We ran r²SCAN+rVV10 on polar orthorhombic (Pca21) HfO2 with Sr on 3.12% of the cation sites and compensating vacancies on 1.56% of the O sites ((001) film at +1% biaxial strain, one quasi-random Hf31SrO63 cell) and found that its effective coordination number of Sr is 6.3, its mean bond length of Sr is 2.445 Å, its effective coordination number of Hf is 6.6, its mean bond length of Hf is 2.135 Å, its effective coordination number of O is 3.3 and its mean bond length of O is 2.136 Å.